Computed values

PW91 gives CdI2-type iron(II) bromide in P-3m1 (remark: doubtful: it includes the strain energy of another functional's geometry) an enthalpy of formation of -0.6 eV/atom. Experiment gives it a formation enthalpy of -59.5 kcal/mol (298 K). MACE-MPA-0+D3(BJ) (machine-learned potential) predicts that Zn2SnCdO4 in Imm2 (pressure: 2.5 GPa) has a V/N of 14 Å³/atom. HSE06 gives Cd2SeTe in R3m (+3% biaxial strain parallel to (0001)) a calculated lowest direct bandgap of 0.999 eV. PBE+D3(BJ) predicts that Na2AgSn in P63/mmc (+2.25% uniaxial strain along [0001]) has a V/N of 26 Å³/atom.